First-principles data

hexagonal La2O3 (P-3m1), Al on La's site next to Si on La's site, charge -1, C1 symmetry; PBEsol at r²SCAN's lattice (remark: the structure may be metastable in r2SCAN); mean distance from Si to 2 O neighbours (for the defect's Si) 1.733 Å; mean distance from Al to 4 O neighbours (for the defect's Al) 1.806 Å